Simulation summary

CaLaGaSn (space group Amm2) by DFT (PBEsol) → bulk modulus B<sub>0</sub> 52 GPa
In<sub>2</sub>MgTe<sub>4</sub> (space group No. 97), pressure: 4 GPa by mTASK → calculated band gap 1.0 eV
ReLi<sub>4</sub>Cs<sub>2</sub>O<sub>6</sub> (space group No. 164), lattice fixed to that of Cs<sub>2</sub>Li<sub>4</sub>UO<sub>6</sub> by HSE06 hybrid DFT → mean nearest-neighbor separation 2.171 Å, mean distance between the rhenium site and the 6 closest atoms 1.931 Å
Sc3InN4 (space group Pm-3m), +1% biaxial strain in the (001) plane by PET-OMat-S (machine-learned potential) → strain energy 2.594 meV/atom, mean in-plane stress (negative in compression) 3.431 GPa
GaCoFeTi (space group No. 216) by MACE-MPA-0 (machine-learned potential) → bulk modulus B<sub>0</sub> 183 GPa
CaNaAuGeS4 (space group C2) by GLLB-SC → directionally averaged hole effective mass (harmonic mean) 1.124 m_e
Ga4AlSb2As3 (space group Imm2) by r2SCAN meta-GGA → polycrystalline longitudinal sound velocity 4.801 km/s, polycrystalline shear wave velocity 2.809 km/s, Debye characteristic temperature from elastic data 316.3 K
CuFeSi (space group No. 194) by rev-vdW-DF2 (remark: not the ground state) → enthalpy of formation -0.1 eV atom⁻¹